* Ir-Co-Ag compound Ir2Co3Ag [#156], (11-20) surface, 4.0 Å thick layer: HSE N(E) within ~0.2 eV of EF 0.295 states/eV per atom, spin polarisation in the vicinity of the Fermi level -6.41 %, highest spin magnetic moment among all atomic sites 2.269 μB
* iron digermanide(100) slab [#140], 11.6 Å thick layer: r²SCAN N(E) within ~0.2 eV of EF 0.458 states/eV per atom, spin polarisation in the vicinity of the Fermi level -16.88 %, highest spin magnetic moment among all atomic sites 2.239 μB
* Hf-Ir-In compound HfIrIn [#189]: vdW-DF3-opt1 N(E) within ~0.2 eV of EF 0.426 states/eV per atom
* Ti-W compound Ti3W4, film, in (0001) orientation,, film thickness ~13 Å, {111}-oriented with respect to the parent cubic axes, Re in place of the outermost W: GGA-PBEsol N(E) within ~0.2 eV of EF 1.097 states/eV per atom
* Ti5CN4(110) slab [#139], 4.2 Å thick layer: GGA-PBEsol N(E) within ~0.2 eV of EF 0.475 states/eV per atom
* V-Cu compound VCu2 [#139], (001) surface, 11.3 Å thick layer: HISS N(E) within ~0.2 eV of EF 0.695 states/eV per atom
* hafnium zirconium nitride Hf5Zr2N2 [#12], (010) surface, 6.6 Å thick layer: r2SCAN+SOC N(E) within ~0.2 eV of EF 0.819 states/eV per atom
* W-Co compound WCo [#166], (11-20) surface, 5.4 Å thick layer: r²SCAN N(E) within ~0.2 eV of EF 0.980 states/eV per atom, spin polarisation in the vicinity of the Fermi level -43.95 %, highest spin magnetic moment among all atomic sites 1.629 μB